When CaCuOS (space group P6_3mc, no. 186) is calculated with TM, the mean density of states in a window of roughly ±0.2 eV centred on EF is 0.767 states/eV per atom.

When Nb2ZrSeTe5 (space group P3m1, no. 156) (biaxially strained by -1.2% in the (0001) plane) is calculated with r²SCAN+D3(BJ), the volume per atom is 26.5 Å³ per atom.